Computed values

r2SCAN meta-GGA gives GdLiO₂ (space group R3̄m, rhombohedral) a bulk elastic modulus of 100 GPa. r2SCAN meta-GGA predicts that Sb₅AlN₃P₃ (space group P3m1, trigonal) (constrained to the In₅AlN₃P₃ lattice) has a DOS within ~0.4 eV of E_F of 0.331 states/eV per atom. r2SCAN meta-GGA gives PrAuSn (space group P6₃mc, hexagonal) (constrained to the PrAuGe lattice) a net magnetic moment μ of 0.7 μ_B/atom. HSE06 hybrid DFT gives V₃Cu (space group Cmmm, orthorhombic) an enthalpy of formation of 0.0 eV per atom. optB88-vdW predicts that ZrNbV₄ (space group F4̄3m, cubic) has a DOS within ~0.2 eV of E_F of 1.718 states/eV per atom. HSE06 hybrid DFT gives LaPdIn2 (space group Fm-3m) a DOS within ~0.4 eV of E_F of 0.385 states/eV per atom. r2SCAN+D3(BJ) predicts that CuC₂N₂Te₂ (space group P1̄, triclinic) has an enthalpy of formation of 0.5 eV per atom. PET-MAD-S 1.6 (machine-learned potential) gives Pt₂CuAl (space group P4/mmm, tetragonal) a volume of 14 Å³/atom. r2SCAN meta-GGA predicts that Mg₅PdGa (space group P4/mmm, tetragonal) has a volume of 20 Å³/atom. SevenNet-0 (machine-learned potential) gives YCd2SbO6 (space group R3) a volume of 14 Å³/atom. PET-OMat-S (machine-learned potential) gives YScC (space group P2/m, monoclinic) (+2.4% uniaxial strain parallel to [010]) a volume of 21 Å³/atom. HSE12+SOC gives ordered Sr₀.₅Ca₀.₅I₂ (space group Cmmm, orthorhombic) a computed energy band gap of 4.8 eV. r2SCAN meta-GGA predicts that La₂FeZnO₆ (space group R3̄, rhombohedral) (P = 15 GPa) has a net magnetic moment μ of 0.4 μ_B/atom. BEEF-vdW predicts that cubic Laves phase TaCr₂ (-1% uniaxial strain parallel to [111]) has a DOS within ~0.2 eV of E_F of 1.037 states/eV per atom, a strain energy E_s of 1.047 meV/atom and a σ (uniaxial, tension positive) of -2.358 GPa. GGA-PBEsol predicts that HfPtSi (space group F4̄3m, cubic) (-1% uniaxial strain parallel to [001]) has a computed minimum vertical band gap of 2.104 eV. r2SCAN+SOC gives ZrAuZn₄ (space group P6/mmm, hexagonal) a DOS within ~0.2 eV of E_F of 0.395 states/eV per atom.